First-principles data

compound  symmetry  system  functional  frequency of the lowest Γ-point optical mode (negative values denote imaginary frequencies) [1/cm]
4H-germanium carbide  -  -  GGA-PBEsol  117.2
Mg$_4$STe$_3$  P$\bar{4}$m2, tetragonal  -  PET-MAD-S 1.6 (machine-learned potential)  45.31
Cd$_2$ZnI$_6$  P$\bar{3}$m1, trigonal  -  PBE+D3(BJ)  13.73
CuAu-type InGaAs$_2$  -  -  LDA  60.73
GaP  P63mc  on the lattice of InP  GGA-PBE  81.10
cubic strontium hafnate  -  -  r²SCAN  43.85
nickel disilicide  Fm$\bar{3}$m, cubic  -1% biaxial strain in the (111) plane  SevenNet-l3i5 (machine-learned potential)  265.8
HfSe$_2$O$_6$  P2$_1$/c, monoclinic  -  SevenNet-l3i5 (machine-learned potential)  29.61
InCl3  -  sheet  GGA-PBEsol  68.06
NaTiNI  R3m, rhombohedral  -  PET-OMat-S (machine-learned potential)  76.81
CdZnS$_2$  P3m1, trigonal  on the lattice of CdZnSe2  PET-OMAD-S (machine-learned potential)  62.42
ZrS2  -  sheet, on the lattice of SnS2  GGA-PBE  144.3
indium oxybromide  Pmmn, orthorhombic  +1.5% uniaxial strain along [010]  PET-OMat-S+D3(BJ) (machine-learned potential)  50.96
Sn3GePb3  Cm  -  PET-OMAD-S (machine-learned potential)  17.20
W$_2$MoSi$_6$  C222, orthorhombic  +1.2% biaxial strain in the (100) plane  PET-OMAD-S (machine-learned potential)  138.7
HfNbCN  P4/mmm, tetragonal  +1.5% biaxial strain in the (001) plane, other dimensions held  SevenNet-0 (machine-learned potential)  83.45
Cs6NiCdO2  P-6m2  -  MACE-MPA-0 (machine-learned potential)  -26.57
B20 CoSi  P213  on the lattice of CoGe  PET-OMat-S (machine-learned potential)  114.2
Pb$_3$Si$_3$WO$_{12}$  R3, rhombohedral  -  CHGNet 0.3.0 (machine-learned potential)  34.48
ScInN2  P4/mmm  -0.5% uniaxial strain along [100]  GGA-PBEsol  151.3
In$_2$SeS  R3m, rhombohedral  -  PBE+D3(BJ)  41.51
HgZnTe$_2$  R3m, rhombohedral  on the lattice of CdZnTe2  PET-MAD-S 1.6 (machine-learned potential)  31.75
Li$_2$HfWS$_6$  R3, rhombohedral  -  PET-MAD-S 1.6 (machine-learned potential)  70.65
Ca$_3$BAsO$_3$  P6$_3$/mmc, hexagonal  -  MACE-MPA-0 (machine-learned potential)  68.87